Computed values

Y-124 in Cmmm
functional: rev-vdW-DF2
remark: doubtful: it includes the strain energy of another functional's geometry
formation energy: -1.87 eV atom⁻¹

SiC7 in P-43m
functional: GFN1-xTB (tight binding)
hole effective mass (harmonic mean over directions): 0.587 m_0